Calculated properties

* monoclinic HfO2 (space group P21/c), interstitial Ag: HSE06 (remark: further charges may be stable) E_ZPL (electron capture, initial charge +2) 4.22 eV, relaxation energy E_rel (electron capture, initial charge +2) 1.47 eV, vertical emission energy for radiative electron capture by the +2 state 2.76 eV, emission FWHM at 300 K for electron capture in charge state +2 0.77 eV
* Ga4TiO8(001) (space group C2/m), O-terminated, with Ga beneath, from the bulk band edges: r2SCAN VBM depth below vacuum 8.54 eV